Calculated properties

rev-vdW-DF2 gives O-precovered Ru(0001) (11.8 O per nm²) with adsorbed N₂ (surface cell area 1.02 nm²) (remark: this method missed its lab check on clean surfaces) a ΔE_ads (negative for stable adsorption) of -0.28 eV and a change in adsorption energy relative to the clean surface (positive = weaker binding) of 0.47 eV.